Calculated properties

| compound | case | method | remark | segregation energy from its most stable site in bulk Ir (negative if bound) (most stable site) [eV] |
|---|---|---|---|---|
| fluorine at a Σ5 (001) twist grain boundary in face-centered cubic iridium | solute coverage 1.35 atoms/nm² | DFT-r2SCAN | this method missed its lab check | -1.64 |